{"formula": "step NH2* + O* → NH* + OH* on Ni2Al3(10-11) with Al termination", "xc": "rev-vdW-DF2", "remark": "not checked against measurements", "reaction energy (each species adsorbed separately) [eV]": 0.71}
{"formula": "CF3C(O)2CHC(CF3)O(ads) → CF3C(O)2CC(CF3)O(ads) + H(ads) on the Ir(100) surface", "xc": "RPBE//rev-vdW-DF2", "remark": "not checked against measurements", "reaction energy (each species adsorbed separately) [eV]": -0.17}
{"formula": "the reaction AlCpI* → Al(Cp)* + I* on Al/Cu-terminated η2-CuAl(001) (axes b < c < a)", "xc": "optB88-vdW//rev-vdW-DF2", "remark": "this method puts whole depositions too far uphill; an adsorbate has partly split", "reaction energy (each species adsorbed separately) [eV]": -0.02}
{"formula": "CH2C(O)CHC(O)O(ads) → CHC(O)CHC(O)O(ads) + H(ads) on the Rh(100) surface", "xc": "r2SCAN+rVV10//rev-vdW-DF2", "remark": "not checked against measurements", "reaction energy (each species adsorbed separately) [eV]": 0.27}
{"formula": "reaction H2* → 2 H* on Ru(10-15) precovered with 1.2 cymene per nm²", "case": "1.69 nm² cell, cymene: p-cymene", "xc": "optB88-vdW//rev-vdW-DF2", "remark": "not checked against measurements; an adsorbed state may be short-lived; it may split as it lands", "reaction energy (each species adsorbed separately) [eV]": -1.06}
{"formula": "Si(110) covered by 1 ML F (one per top Si atom)", "case": "etch step Br(g) → Br (on the site's own Si), with the surface's Si-Si parted (the first reaction of Br• near the Si-Si chain bond of (*Si)(*SiF)SiF2; once the site has reacted with 1 F2), A = 1.25 nm² per surface cell", "xc": "RPBE//r2SCAN+rVV10", "remark": "not checked against measurements; without the halogen atom's spin-orbit coupling", "reaction energy (from the separated reactants to the product) [eV]": -1.30}